Simulation summary

GeSiTe3 (P-31m, #162) was studied in r²SCAN+rVV10, where its volume equals 29.0 Å³ per atom.
SrB4O7 (Pmn21) was studied in r²SCAN, where its nearest neighbours (B–O) equals 1.42 Å and its nearest neighbours (Sr–O) equals 2.55 Å.
Mg at the Al position (Mg(Al)) in yttrium aluminium monoclinic (Y4Al2O9) (Wyckoff 4e, fractional coordinates (0.35, 0.68, 0.89), defect formation energy minimized over allowed chemical potentials) was studied in r²SCAN with HSE06 band edges, where its formation energy with Fermi level at valence band top (charge +1) equals 1.25 eV, its formation energy with Fermi level at valence band top (charge 0) equals 1.93 eV and its formation energy with Fermi level at valence band top (charge -1) equals 3.45 eV.
Within r²SCAN+rVV10, a neutral Te vacancy (V(Te)) in Ca4AsNTe (Cmcm, #63) (at the Te-rich extreme) is found to have a unrelaxed formation energy of 4.68 eV and a change of net moment of 0.0 μB.